Simulation summary

- AgAuTe2S2 [P2/c]: r²SCAN+rVV10 B/G 2.36, vl 3.11 km/s, transverse speed of sound 1.62 km/s, Debye-averaged speed of sound 1.81 km/s, Debye temperature (ΘD) 186 K, amorphous limit of the lattice thermal conductivity 0.42 W m-1 K-1